Calculated properties

reaction Ti(CH3)2Cp2* → Ti(CH2)(CH3)Cp2* + H* on Si-terminated C54-TiSi2(111) precovered with 8.8 Si per nm², simulation cell of 1.82 nm² in the surface plane by harmonic transition-state theory on r²SCAN+rVV10//rev-vdW-DF2 (remark: the same calculation in rev-vdW-DF2 missed its lab check on clean surfaces' barriers; a pose with a barely broken bond is lower; an adsorbed state may be short-lived; the search may have missed a lower arrangement of the layer; only an estimate, as no saddle converged; may be too fast, as any rise to the separated fragments isn't counted) -> log10 of the forward rate constant in s⁻¹ at 200 °C 8.1, log10 of the forward rate constant in s⁻¹ at 300 °C 8.7, log10 of the forward rate constant in s⁻¹ at 400 °C 9.1
the reaction Ir(CH2CHCHCH2)(Cp)* → Ir(Cp)* + CH2CHCHCH2* on Ir(111) precovered with 1.9 (Cp) per nm², 1.61 nm² cell by harmonic transition-state theory on RPBE//rev-vdW-DF2 (remark: the layer has a lower arrangement that the search missed; DFT didn't follow the whole path; may be too fast, as any rise to the separated fragments isn't counted; the reactant is unbound in this method, so this means little) -> log10 of the forward rate constant in s⁻¹ at 200 °C -7.3, log10 of the forward rate constant in s⁻¹ at 300 °C -3.6, log10 of the forward rate constant in s⁻¹ at 400 °C -1.0
Ru(acac)3* → Ru(acac)2* + acac* on B-precovered Ru(101̄5) (10.6 B/nm²), 1.69 nm² cell, acac: acetylacetonate by harmonic transition-state theory on r²SCAN+rVV10//rev-vdW-DF2 (remark: the same calculation in rev-vdW-DF2 missed its lab check on clean surfaces' barriers; the surface itself rearranges; the program warned about an electronic state; the search may have missed a lower arrangement of the layer; DFT didn't follow the whole path; may be too fast, as any rise to the separated fragments isn't counted) -> log10 of the forward rate constant in s⁻¹ at 200 °C 6.4, log10 of the forward rate constant in s⁻¹ at 300 °C 7.7, log10 of the forward rate constant in s⁻¹ at 400 °C 8.7
formation of Mo(NH)Br* and HBr* from Mo(HBr)(NH)Br* on the Mo/N-terminated (001) facet of β-phase Mo₂N by harmonic transition-state theory on RPBE//rev-vdW-DF2 (remark: the program warned about an electronic state) -> log10 of the forward rate constant in s⁻¹ at 200 °C 4.3, log10 of the forward rate constant in s⁻¹ at 300 °C 5.7, log10 of the forward rate constant in s⁻¹ at 400 °C 6.7
the reaction SiI3N(CH3)2* → SiI2N(CH3)2* + I* on Si-terminated Mo5Si3(110) by harmonic transition-state theory on rev-vdW-DF2 (remark: this method missed its lab check on barriers; no saddle was found on the path) -> log10 of the forward rate constant in s⁻¹ at 200 °C 12.9, log10 of the forward rate constant in s⁻¹ at 300 °C 13.1, log10 of the forward rate constant in s⁻¹ at 400 °C 13.1, log10 of the reverse rate constant in s⁻¹ at 300 °C, per site at unit coverages -2.4, log10 of the reactive sticking coefficient at 300 °C 0.0
dissociation of adsorbed CCCHCHO into adsorbed CCCHCO and H on Rh(100) by harmonic transition-state theory on optB88-vdW//rev-vdW-DF2 (remark: the same calculation in rev-vdW-DF2 missed its lab check on barriers) -> log10 of the forward rate constant in s⁻¹ at 200 °C 7.1, log10 of the forward rate constant in s⁻¹ at 300 °C 8.2, log10 of the forward rate constant in s⁻¹ at 400 °C 9.0, log10 of the reverse rate constant in s⁻¹ at 300 °C, per site at unit coverages 6.5
elementary step SiClF* → SiCl* + F* at the Co/Si-terminated (110) surface of CoSi₂ by harmonic transition-state theory on optB88-vdW//rev-vdW-DF2 (remark: the same calculation in rev-vdW-DF2 missed its lab check on barriers) -> log10 of the forward rate constant in s⁻¹ at 200 °C 5.2, log10 of the forward rate constant in s⁻¹ at 300 °C 6.5, log10 of the forward rate constant in s⁻¹ at 400 °C 7.4, log10 of the reverse rate constant in s⁻¹ at 300 °C, per site at unit coverages 5.3
CNH(a) → NH(a) + C(a), RuAl(110), Al/Ru termination by harmonic transition-state theory on r²SCAN+rVV10//rev-vdW-DF2 (remark: the same calculation in rev-vdW-DF2 missed its lab check on barriers; the slab's lower magnetic state isn't used) -> log10 of the forward rate constant in s⁻¹ at 200 °C 1.4, log10 of the forward rate constant in s⁻¹ at 300 °C 3.2, log10 of the forward rate constant in s⁻¹ at 400 °C 4.5, log10 of the reverse rate constant in s⁻¹ at 300 °C, per site at unit coverages -2.7
reaction Hf(CH3)(NH2)Cp2* → Hf(NH2)Cp2* + CH3* on Hf/N-terminated HfN(100) by harmonic transition-state theory on rev-vdW-DF2 (remark: this method missed its lab check on barriers) -> log10 of the forward rate constant in s⁻¹ at 200 °C 6.8, log10 of the forward rate constant in s⁻¹ at 300 °C 7.9, log10 of the forward rate constant in s⁻¹ at 400 °C 8.7, log10 of the reverse rate constant in s⁻¹ at 300 °C, per site at unit coverages 3.1
adsorbed Al(C₂H₅)₂Cl → adsorbed Al(C₂H₅)₂ + adsorbed Cl on η2-CuAl(001) with Al/Cu termination, lattice axes labelled so that b < c < a by harmonic transition-state theory on optB88-vdW//rev-vdW-DF2 (remark: the same calculation in rev-vdW-DF2 missed its lab check on barriers) -> log10 of the forward rate constant in s⁻¹ at 200 °C 6.2, log10 of the forward rate constant in s⁻¹ at 300 °C 7.4, log10 of the forward rate constant in s⁻¹ at 400 °C 8.2, log10 of the reverse rate constant in s⁻¹ at 300 °C, per site at unit coverages 8.3, log10 of the reactive sticking coefficient at 300 °C 0.0
the reaction HCOOH* → HCOO* + H* on Mo(110) precovered with 2.3 (Cp) per nm², 1.75 nm² cell by harmonic transition-state theory on RPBE//rev-vdW-DF2 -> log10 of the forward rate constant in s⁻¹ at 200 °C 8.8, log10 of the forward rate constant in s⁻¹ at 300 °C 9.6, log10 of the forward rate constant in s⁻¹ at 400 °C 10.1
reaction ScCp2Cl* → ScCp2* + Cl* on Al/Sc-terminated Al3Sc(111) precovered with 6.9 CH3 per nm², simulation cell of 2.03 nm² in the surface plane by harmonic transition-state theory on rev-vdW-DF2 (remark: this method missed its lab check on clean surfaces' barriers; may be too fast, as any rise to the separated fragments isn't counted) -> log10 of the forward rate constant in s⁻¹ at 200 °C 1.2, log10 of the forward rate constant in s⁻¹ at 300 °C 3.2, log10 of the forward rate constant in s⁻¹ at 400 °C 4.5, log10 γ (reaction probability per gas-phase collision with the surface, no blocking by the layer, 300 °C) -8.4
the reaction Al(EtCp)Cl* → AlCl* + (EtCp)* on Al-terminated NiAl(100) by harmonic transition-state theory on RPBE//rev-vdW-DF2 (remark: an adsorbate's ring lies on the surface, and has nearly left its metal; the barrier may be far too high, as the path may not begin at the reactant's lowest pose; no saddle, as the path falls straight to the products) -> log10 of the forward rate constant in s⁻¹ at 200 °C 13.0, log10 of the forward rate constant in s⁻¹ at 300 °C 13.1, log10 of the forward rate constant in s⁻¹ at 400 °C 13.1
SiCl₄(ads) → SiCl₃(ads) + Cl(ads) over Cp-precovered (1.9 per nm²) Ni/Si-terminated NiSi(111), simulation cell of 1.54 nm² in the surface plane by harmonic transition-state theory on rev-vdW-DF2 (remark: this method missed its lab check on clean surfaces' barriers; the saddle is mainly another motion than the bond's breaking; may be too fast, as any rise to the separated fragments isn't counted) -> log10 of the forward rate constant in s⁻¹ at 200 °C 8.1, log10 of the forward rate constant in s⁻¹ at 300 °C 8.9, log10 of the forward rate constant in s⁻¹ at 400 °C 9.4, log10 γ (reaction probability per gas-phase collision with the surface, no blocking by the layer, 300 °C) -2.9
surface step SiH₂I₂* → SiH₂I* + I* on the Ni termination of δ-Ni₂Si(100) (cell axes b < a < c) covered beforehand with 2.9 CH₂CHCH₂ per nm², simulation cell of 1.05 nm² in the surface plane by harmonic transition-state theory on RPBE//rev-vdW-DF2 (remark: the layer rearranges into a higher form than its reference, and a lower one may exist; it may split as it lands; the barrier may be too high, as the path starts above the reactants' lowest state; the saddle has no imaginary mode on a rigid slab; the barrier may be too low, as DFT didn't follow the whole path) -> log10 of the forward rate constant in s⁻¹ at 200 °C -1.6, log10 of the forward rate constant in s⁻¹ at 300 °C 0.8, log10 of the forward rate constant in s⁻¹ at 400 °C 2.5
cleavage of Al(C₂H₅)Cl* into Al(C₂H₅)* and Cl* on the Al/Cu-terminated (101) surface of θ-phase CuAl₂ by harmonic transition-state theory on r²SCAN+rVV10//rev-vdW-DF2 (remark: the same calculation in rev-vdW-DF2 missed its lab check on barriers; the surface itself rearranges) -> log10 of the forward rate constant in s⁻¹ at 200 °C 10.2, log10 of the forward rate constant in s⁻¹ at 300 °C 10.5, log10 of the forward rate constant in s⁻¹ at 400 °C 10.8, log10 of the reverse rate constant in s⁻¹ at 300 °C, per site at unit coverages 8.9
elementary step *MoF₂ → *MoF + *F on tetragonal-phase MoSi₂(110) with mixed Mo/Si termination by harmonic transition-state theory on r²SCAN+rVV10//rev-vdW-DF2 (remark: the same calculation in rev-vdW-DF2 missed its lab check on barriers) -> log10 of the forward rate constant in s⁻¹ at 200 °C 2.1, log10 of the forward rate constant in s⁻¹ at 300 °C 4.0, log10 of the forward rate constant in s⁻¹ at 400 °C 5.3, log10 of the reverse rate constant in s⁻¹ at 300 °C, per site at unit coverages 8.4